formula; space group; system; functional; molecular-field Néel point (fit to ordered spin states) [K]; paramagnetic Curie temperature θ_p by total-energy mapping of magnetic orders [K]; magnon band width W_mag (fit to spin configurations) [meV]; magnon speed from a fit to the energies of magnetic configurations [km/s]
tetragonal Ca2FeMo3O12; #88; transition: Néel; r²SCAN+U fit to orders; 6.0; -7; 1; 0.40